According to hybrid DFT (HSE06), Zn4O3S (space group Pmn21) has a calculated band gap of 2.63 eV.

At the DFT (r2SCAN) level, Ti2Pd2Au (space group Cmcm) shows a density of 10.56 g/cm³, an energy above competing phases of 24 meV/atom, a cohesive energy of 4.78 eV/atom and a states at Fermi level of 0.70 per eV per atom.